First-principles data

At the r²SCAN+SOC level, K(NH3)2Br [C2/c] shows a valence-band spin splitting of 0.00 meV, a valence-band spin-splitting constant of 0.00 eV Å, a spin splitting of the conduction band of 0.00 meV and a conduction-band spin-splitting constant α of 0.00 eV Å. According to r²SCAN+SOC, C17H17N3OS [P-1] has a valence-band spin splitting of 0.00 meV, a valence-band spin-splitting constant of 0.00 eV Å, a spin splitting of the conduction band of 0.00 meV and a conduction-band spin-splitting constant α of 0.00 eV Å. According to r²SCAN+SOC, Ba2In2O5 [Ima2] has a valence-band spin splitting of 0.00 meV and a spin splitting of the conduction band of 0.00 meV. At the r²SCAN+SOC level, C5H6N2OS [P21/c] shows a valence-band spin splitting of 0.00 meV, a valence-band spin-splitting constant of 0.00 eV Å, a spin splitting of the conduction band of 0.00 meV and a conduction-band spin-splitting constant α of 0.00 eV Å. According to r²SCAN+SOC, Cs2ZrBr4Cl2 [C2/m] has a valence-band spin splitting of 0.00 meV, a valence-band spin-splitting constant of 0.00 eV Å, a spin splitting of the conduction band of 0.00 meV and a conduction-band spin-splitting constant α of 0.00 eV Å. At the r²SCAN+SOC level, C16H28N2O4 [P-1] shows a valence-band spin splitting of 0.00 meV, a valence-band spin-splitting constant of 0.00 eV Å, a spin splitting of the conduction band of 0.00 meV and a conduction-band spin-splitting constant α of 0.00 eV Å. According to r²SCAN+SOC, K2AlBr5 [I4mm] has a valence-band spin splitting of 43 meV, a valence-band spin-splitting constant of 0.23 eV Å and a spin splitting of the conduction band of 0.00 meV. According to r²SCAN+SOC, Pb2MgCl6 [P4_2/mnm] has a valence-band spin splitting of 0.00 meV, a valence-band spin-splitting constant of 0.00 eV Å, a spin splitting of the conduction band of 0.00 meV and a conduction-band spin-splitting constant α of 0.00 eV Å. According to r²SCAN+SOC, BaHfS3 [Pnma] has a valence-band spin splitting of 0.00 meV, a valence-band spin-splitting constant of 0.00 eV Å, a spin splitting of the conduction band of 0.00 meV and a conduction-band spin-splitting constant α of 0.00 eV Å. At the r²SCAN+SOC level, CsKCdF4 [I4mm] shows a valence-band spin splitting of 0.00 meV and a spin splitting of the conduction band of 0.00 meV. At the r²SCAN+SOC level, Tl3La2BiS6 [C2/m] shows a valence-band spin splitting of 0.00 meV, a valence-band spin-splitting constant of 0.00 eV Å, a spin splitting of the conduction band of 0.00 meV and a conduction-band spin-splitting constant α of 0.00 eV Å. According to r²SCAN+SOC, Na3BaCa2BiSb2 [Amm2] has a valence-band spin splitting of 0.00 meV, a valence-band spin-splitting constant of 0.11 eV Å, a spin splitting of the conduction band of 0.00 meV and a conduction-band spin-splitting constant α of 0.13 eV Å. According to r²SCAN+SOC, Na2AgAcCl6 [R3] has a valence-band spin splitting of 7 meV and a spin splitting of the conduction band of 0.00 meV. At the r²SCAN+SOC level, C4H6O2N2 [Pc] shows a valence-band spin splitting of 0.00 meV and a spin splitting of the conduction band of 1 meV. At the r²SCAN+SOC level, Li2Mg3F8 [Cmce] shows a valence-band spin splitting of 0.00 meV, a valence-band spin-splitting constant of 0.00 eV Å, a spin splitting of the conduction band of 0.00 meV and a conduction-band spin-splitting constant α of 0.00 eV Å. According to r²SCAN+SOC, BiTiNbO6 [P1] has a valence-band spin splitting of 9 meV, a spin splitting of the conduction band of 4 meV and a conduction-band spin-splitting constant α of 0.12 eV Å.